compound & system & method & remark & segregation energy from substitutional solution in the NiAl bulk (negative when the solute is bound) [eV] \\
\hline
Cl occupying an Al site at the coincidence-site-lattice Σ7 (321)[-111] symmetric tilt boundary in CsCl-type NiAl & one Al atom replaced by solute per 0.92 nm² of GB, 1.9 Å from the boundary plane & r2SCAN meta-GGA & not checked against measurements; the solute relaxes over 1 Å off that site & -1.42 \\